Calculated properties

We ran rSCAN on La_{i}[0] in LaAuAl3 (I4mm, No. 107) (25-atom host supercell) and found that its density of states within about 0.4 eV of the Fermi energy is 0.344 states/eV per atom. When a (100)-oriented surface of LaCuOS (P4/nmm, No. 129) (7.9 Å slab) is calculated with SevenNet-l3i5 (machine-learned potential), the surface formation energy is 0.65 J m⁻². We ran MS2 on a sheet of Hf3TaS3Se5 (Pm) (1 layer) and found that its work function Φ is 5.20 eV. When ordered In0.5Ga0.25Al0.25Sb0.25As0.75 (Pmm2, No. 25) is calculated with PET-OMat-S (machine-learned potential), the average volume per atom is 28.0 Å^3/atom. We ran DFT-LDA on a (10-10)-oriented surface of wurtzite CdSe (11.1 Å slab) and found that its conduction band minimum below the vacuum level is 4.75 eV. In the lab, CdSe (wurtzite, P63mc) shows an electron affinity of 4.95 eV (300 K). When Al substituting for Ge (3-fold site) in Ge2SiC (P3m1) (1 in 18) is calculated with DFT (PBEsol), the density of states within about 0.4 eV of the Fermi energy is 0.153 states/eV per atom. We ran DFT-LDA on a freestanding sheet of PdTaNbS6 (Cm, No. 8) (layer count 2) and found that its energy of cleavage is 0.32 J m⁻². We ran DFT-LDA on Ge_{Si} (site 4 of 4) in TiTaSi4 (Amm2, No. 38) (8.33% Ge doping) and found that its density of states within about 0.4 eV of the Fermi energy is 0.437 states/eV per atom. When a sheet of SnZnSe2 (R3m) (2 layers) is calculated with DFT-LDA, the energy of cleavage is 0.28 J m⁻². We ran rev-vdW-DF2 on a (11-20)-oriented surface of ordered InP0.4As0.6 (R3m, No. 160) (4.3 Å slab) (remark: doubtful: it includes the strain energy of another functional's geometry) and found that its surface formation energy is 0.53 J m⁻². We ran MACE-MPA-0 (machine-learned potential) on a (100)-oriented surface of TiVO4 (Pmn21, No. 31) (5.6 Å slab) and found that its surface formation energy is 0.31 J m⁻². When a freestanding sheet of TlGaSSe (P3m1, No. 156) (layer count 2) is calculated with PBEsol+D3 (remark: doubtful: the gap is so narrow that the bands may be crossed or inverted), the calculated Eg (direct) is 0.027 eV.